Computed values

amorphous In-Ga-O with In:Ga = 1:5, Ga atom (neighbours O at 1.90, 1.92, 1.97, 1.99 and 2.03 Å; nearest metal Ga at 2.85 Å; 4.62 Å from the defect) at interstitial H (charge 0; as unbonded H; nearest metals Ga at 2.2 Å, Ga at 2.9 Å, Ga at 3.0 Å, Ga at 3.1 Å and Ga at 3.1 Å) | LAK on r2SCAN geometries (remark: a learned potential made the glass; the isotropic part lacks core polarization; this form is never the stable one in HSE06) | isotropic hyperfine coupling a_iso of gallium-69: 9.6 MHz | principal hyperfine parameter Aii(⁶⁹Ga), smallest by absolute value: 8.1 MHz | principal ⁶⁹Ga hyperfine coupling constant of intermediate magnitude: 8.2 MHz | ⁶⁹Ga hyperfine tensor eigenvalue of greatest magnitude: 12.4 MHz
nitrogen incorporated in place of oxygen in a low-density amorphous InGaZnO4 network (mass density 5.53 g/cm³), charge -1, as a nitride ion, with N bonded to Ga at 1.84 Å, Zn at 1.85 Å, Zn at 1.89 Å | r2SCAN (remark: a learned potential made the glass; in a larger cell the conduction band may take its electrons) | highest harmonic vibrational frequency of the defect atoms (host fixed): 714 cm-1 | net charge on that N (Bader partitioning): -1.51 e
hydroxylated m-ZrO2(001) (7.5 bridging OH nm⁻²), reaction O-H* + ZrCp(NMe2)3 → O-Zr(C5H5)(NMe2)2* + HNMe2 (first ligand exchange), 1.07 nm² surface cell | r2SCAN+rVV10 | interatomic distance of the newly created Zr-O bond in the reaction product: 2.15 Å
the gas-phase dissociative ionization e⁻ + HfCl2(OMe)2 → HfCl(OMe)2 + Cl⁺ + 2 e⁻ | r2SCAN-D4//ωB97X-D3(BJ) (remark: not checked against measurements) | minimum energy thermochemically required for the reaction at 0 K: 18.35 eV
beta-Si3N4 in P63/m, Hg on Si's site, in its lowest form at each charge | HSE06 (remark: the supercell may bias an open shell's anisotropy; it may have changed its form; not checked against measurements) | strain-induced shift in formation energy under +2% in-plane biaxial strain on (001), q = -1, EF = E_VBM: -833 meV
AlN, phosphorus dopant on a nitrogen site (PN) | DD-RSH-CAM | trap level Et − Ev (2+/+): 1.16 eV | trap depth Ec − Et (2+/+): 5.24 eV | trap level Et − Ev (+/0): 1.48 eV | trap depth Ec − Et (+/0): 4.91 eV
amorphous In-Zn oxide (In:Zn = 1:1), O atom (bonded to 3 In and 1 Zn at 2.14 to 2.41 Å), defect-free, quenched sample 3 | HSE06 on r2SCAN geometries (remark: such values missed their lab check; a learned potential made the glass) | C_Q (e²qQ/h) of ¹⁷O: 4.10 MHz
beta-SiC, lanthanum dopant on a carbon site (LaC) | r2SCAN with HSE06 band edges (remark: less sure for a partly filled d or f shell; a charge may not be stable; an unsure finite-size correction; this method missed its lab check) | trap level Et − Ev (5+/4+): 0.06 eV | trap depth Ec − Et (5+/4+): 2.17 eV